Computed values

crystal & space group & case & functional & result & measured \\
\hline
BaNaI$_{3}$ & P2$_{1}$/c & - & HSE06 & computed band gap 4.67 eV & - \\
BeZnSi2P4 & I-4 & - & HSE06 & computed least direct gap 1.95 eV & - \\
B2 MgDy & - & (110) facet & r2SCAN & surface energy 1.04 J/m2 & - \\
K2S3 & Cmc21 & - & r2SCAN & net magnetic moment 0.00 μB/atom & - \\
KTeF$_{5}$ & Pbcm & - & diffusion Monte Carlo on cohesion (with LDA's fixed nodes) & cohesive energy by diffusion Monte Carlo 3.53 eV per atom & - \\
α-ThC$_{2}$ & C2/c & - & r2SCAN & formation energy -0.39 eV/atom & formation enthalpy = -122.2 kJ/mol, or -0.4222 eV/atom (monoclinic, 298 K) \\
Mn3Fe3Ga2 & P-4m2 & - & r2SCAN & largest atomic moment 3.55 μB; magnetisation 0.82 T; size of the spin polarisation at Fermi level 32 %; lead of parallel spins over the best other order -39 meV per magnetic atom & - \\
Al$_{5}$Co$_{6}$Mn & Cmmm & - & r2SCAN & volume 11.4 Å³/atom & - \\
Ca$_{2}$NBr & R-3m & - & r²SCAN+rVV10 & net magnetic moment 0.00 μB/atom & - \\
Co$_{2}$SrH$_{6}$ & Pmma & (110) facet & r2SCAN & surface energy 0.91 J/m2 & - \\
Fe$_{3}$Cr & Pm-3m & (221) facet & r2SCAN & surface energy 2.39 J/m2 & - \\
Al2GeO5 & Cmcm & species: H2O & r2SCAN & energy given off on taking up H2O 0.85 eV per molecule; mass that the first step takes up as H2O 8.7 % & - \\
Ru$_{2}$Ba$_{3}$O$_{7}$ & I4/mmm & - & r2SCAN & density 6.99 g/cm³; energy above competing phases 10 meV/atom; cohesive energy 5.41 eV/atom; states at Fermi level 0.17 per eV per atom & - \\
YNa$_{2}$KI$_{6}$ & R3 & - & r²SCAN+rVV10 & net magnetic moment 0.00 μB/atom & - \\
SrRaNI & R-3m & - & r²SCAN+rVV10 & net magnetic moment 0.00 μB/atom & - \\
SOF$_{9}$P & Pnma & - & r²SCAN+rVV10 & shear modulus 10 GPa; Young's modulus 26 GPa & - \\